* the reaction Mo((CH3)3CN)2(N(CH3)2)2* → Mo((CH3)3CN)(N(CH3)2)2* + (CH3)3CN* on Mo(110) precovered with 4.6 CO per nm², 1.75 nm² cell: rev-vdW-DF2 (remark: this method missed its lab check on clean surfaces' barriers; any barrier to entering the layer is left out) transition-state energy referenced to the vapour-phase reactant -4.01 eV
* Rh(CH2CHCH2)3* dissociation into Rh(CH2CHCH2)2* and CH2CHCH2* on Rh(111) with 7.6 preadsorbed CO per nm², periodic surface cell of 1.57 square nanometres: optB88-vdW//rev-vdW-DF2 (remark: the same calculation in rev-vdW-DF2 missed its lab check on clean surfaces' barriers; the path may rise further; any barrier to entering the layer is left out; only an estimate, as no saddle converged) transition-state energy referenced to the vapour-phase reactant -1.83 eV
* reaction Ru(C2H5)Cp(CO)2* → RuCp(CO)2* + C2H5* on Ru(0001) precovered with 5.0 C2H5 per nm², periodic surface cell of 1.59 square nanometres: optB88-vdW//rev-vdW-DF2 (remark: the same calculation in rev-vdW-DF2 missed its lab check on clean surfaces' barriers; the layer rearranges into a higher form than its reference, and a lower one may exist; the search may have missed a lower arrangement of the layer; any barrier to entering the layer is left out) transition-state energy referenced to the vapour-phase reactant -0.59 eV
* *CH3CH(CH3)OH → *CH3CH(CH2)OH + *H on CH2CHCH2*-precovered Ir(111), 2.9 CH2CHCH2* nm⁻², periodic surface cell of 1.03 square nanometres: RPBE//rev-vdW-DF2 (remark: the layer rearranges into a higher form than its reference, and a lower one may exist; any barrier to entering the layer is left out) transition-state energy referenced to the vapour-phase reactant 2.08 eV
* elementary step Al(CH3CH(CH2)CH3)3(ads) → Al(CH3CH(CH2)CH3)2(ads) + CH3CH(CH2)CH3(ads) on Cl-precovered NiAl(110) (mixed Al–Ni termination, 6.1 Cl nm⁻²), periodic surface cell of 1.64 square nanometres: rev-vdW-DF2 (remark: this method missed its lab check on clean surfaces' barriers; the saddle has no imaginary mode on a rigid slab; the layer rearranges into a higher form than its reference, and a lower one may exist; the search may have missed a lower arrangement of the layer; the saddle is mainly another motion than the bond's breaking) transition-state energy referenced to the vapour-phase reactant -0.69 eV
* the reaction MoCl5* → MoCl4* + Cl* on Si-terminated tetragonal MoSi2(112) precovered with 4.8 Cl per nm², 1.24 nm² cell: rev-vdW-DF2 (remark: this method missed its lab check on clean surfaces' barriers; the surface itself rearranges; the layer rearranges into a higher form than its reference, and a lower one may exist) transition-state energy referenced to the vapour-phase reactant -0.74 eV, difference in gas-referenced transition-state energy between the covered and clean surfaces (covered − clean) 2.66 eV